formula & space group & case & method & remark & result \\
\hline
Sc5Si3 & P63/mcm & Zr incorporated on the Sc sublattice (8-fold site), substitution level 1/30 & r2SCAN meta-GGA & - & substitution energy 0.12 eV \\
NbSiSe & P4/nmm & neutral Nb vacancy, 48-atom cell, from the pure elements & DFT-LDA & doubtful: it includes the strain energy of another functional's geometry & formation energy 2.59 eV \\
Mo2Ru3Co3 & P-6m2 & Mn substituting for Mo (site 2 of 2), 1 in 6 & PET-OMat-S (machine-learned potential) & - & substitution energy 0.48 eV \\
VB3 & C2/m & neutral vacancy on the B sublattice (3-fold site), 24-site supercell & HSE06 hybrid DFT & - & density of states within about 0.4 eV of the Fermi level 0.202 states/eV per atom \\
Mg5NiO6 & C2/m & neutral vacancy on the O sublattice (site 1 of 2), 36 atoms per supercell, pure elements as reference & HSE06 hybrid DFT & doubtful: it includes the strain energy of another functional's geometry & formation energy 6.40 eV \\
CoSe & P-3m1 & - & r2SCAN+rVV10+SOC & - & density of states within about 0.4 eV of the Fermi level 0.934 states/eV per atom \\
Sr2PtZn7 & P-4m2 & neutral Pt on the Zn site (site 1 of 5), 30 atoms per supercell, pure elements as reference & r2SCAN meta-GGA & - & formation energy -1.19 eV \\
BaCeN2(11-20) surface & P63/mmc & 5.5 Å thick film & HSE06 hybrid DFT & - & ionization energy 2.07 eV \\
Ni2AuIn4 & R-3m & (10-11) surface, 7.2 Å film & r2SCAN meta-GGA & - & surface energy 0.89 J/m² \\
germanium diiodide & R-3m & two-dimensional crystal, 1 monolayer & HISS & - & electron affinity 3.49 eV \\
ZrMoHfTaC2N2 & C2/m & - & r2SCAN+rVV10 & doubtful: it includes the strain energy of another functional's geometry & formation energy -1.12 eV per atom \\
Co2PdNi2 & - & (10-11) film, about 9 Å thick (on the ordered crystal's own axes), with Ru for the outermost Pd & r2SCAN meta-GGA & - & density of states within about 0.2 eV of the Fermi level 1.025 states/eV per atom; spin polarisation near the Fermi level -58.79 %; largest spin moment on one atom 2.032 μB \\